First-principles data

Q: What does PET-OMAD-S (machine-learned potential) give for Ge3 W2 [I4/mmm, no. 139] (remark: without LO-TO splitting)?
A: The maximum zone-center phonon frequency (no LO-TO splitting) is 219 cm^-1.

Task: estimate the DFT-LDA result for hcp magnesium [P6<sub>3</sub>/mmc, no. 194] (remark: without LO-TO splitting).
Answer: maximum zone-center phonon frequency (no LO-TO splitting) 259 cm^-1
Experiment gives it a highest zone-centre phonon of 7.23 THz (hcp, 290 K, Γ3+ mode, from force-constant fit to measured phonon data).

Task: estimate the GGA-PBEsol result for B2 N1 P1 [P3m1, no. 156] (remark: without LO-TO splitting).
Answer: maximum zone-center phonon frequency (no LO-TO splitting) 964 cm^-1

Q: What does GGA-PBE give for rock-salt MgSe [Fm-3m] (remark: without LO-TO splitting)?
A: The maximum zone-center phonon frequency (no LO-TO splitting) is 174 cm^-1.

Task: estimate the PET-MAD-S 1.6 (machine-learned potential) result for hexagonal niobium diboride (+2% [11-20] uniaxial strain, lateral dimensions fixed) (remark: without LO-TO splitting).
Answer: maximum zone-center phonon frequency (no LO-TO splitting) 753 cm^-1

Task: estimate the SevenNet-l3i5 (machine-learned potential) result for D022 titanium trialuminide [I4/mmm, no. 139] ((001) biaxial strain, ε = -0.75%) (remark: without LO-TO splitting).
Answer: maximum zone-center phonon frequency (no LO-TO splitting) 334 cm^-1

Q: What does PET-OMAD-S (machine-learned potential) give for TiCuAl4 [I4/mmm] (remark: without LO-TO splitting)?
A: The maximum zone-center phonon frequency (no LO-TO splitting) is 402 cm^-1.

Task: estimate the GGA-PBEsol result for ordered Mg<sub>0.5</sub>Zn<sub>0.5</sub>O [P-6m2, no. 187] ([1-100] axis strained uniaxially by +1%) (remark: without LO-TO splitting).
Answer: maximum zone-center phonon frequency (no LO-TO splitting) 504 cm^-1

Q: What does PET-OMat-S (machine-learned potential) give for Mo1 N2 Nb1 [P6<sub>3</sub>/mmc, no. 194] (remark: without LO-TO splitting)?
A: The maximum zone-center phonon frequency (no LO-TO splitting) is 633 cm^-1.

Q: What does PET-OMAD-S (machine-learned potential) give for rock-salt TaC [Fm-3m] (remark: without LO-TO splitting)?
A: The maximum zone-center phonon frequency (no LO-TO splitting) is 563 cm^-1.

Q: What does r²SCAN give for Ge1 Nb1 Ti1 [P3m1, no. 156] (remark: without LO-TO splitting)?
A: The maximum zone-center phonon frequency (no LO-TO splitting) is 275 cm^-1.

Task: estimate the vdW-DF2 result for B32 LiGa (remark: without LO-TO splitting).
Answer: maximum zone-center phonon frequency (no LO-TO splitting) 292 cm^-1

Q: What does PET-OMat-S (machine-learned potential) give for Cd2 S1 Se2 Sn1 [I4mm, no. 107] (remark: without LO-TO splitting)?
A: The maximum zone-center phonon frequency (no LO-TO splitting) is 206 cm^-1.

Q: What does PET-OMat-S (machine-learned potential) give for C1 Hf1 N2 Nb2 [P-3m1, no. 164] (remark: without LO-TO splitting)?
A: The maximum zone-center phonon frequency (no LO-TO splitting) is 633 cm^-1.

Task: estimate the GGA-PBEsol result for ordered In<sub>0.25</sub>Ga<sub>0.25</sub>Al<sub>0.5</sub>N [I-4, no. 82] (remark: without LO-TO splitting).
Answer: maximum zone-center phonon frequency (no LO-TO splitting) 708 cm^-1

Q: What does DFT-LDA give for half-Heusler HfPtGe [F-43m, no. 216] (remark: without LO-TO splitting)?
A: The maximum zone-center phonon frequency (no LO-TO splitting) is 187 cm^-1.